Calculated properties

| Formula | Space group | System | Functional | Remark | Calculated Eg (direct) [eV] |
|---|---|---|---|---|---|
| GeSe3 | P21/m | +1.6% biaxial strain in the (001) plane | HSEsol | - | 0.537 |
| AlSc4YN6 | P3m1 | - | GW (G0W0@HSE06) | - | 2.311 |
| Cd3STe2 | Imm2 | (001) in-plane biaxial strain of -1% | SOGGA | - | 0.513 |
| InPS3Se | P1 | - | DD-RSH-CAM | - | 3.842 |
| In5GaP6 | P3m1 | -1% biaxial strain in the (0001) plane | HSE06@PBE | - | 1.236 |
| HfSTe | Aem2 | +2.25% shear, axes [001] and [010] | HSE06+D3(BJ) | doubtful | 0.971 |
| Y2O2Te | I4/mmm | - | HSE06 | - | 3.104 |
| MgKCl3 | Pm-3m | - | r2SCAN | - | 5.751 |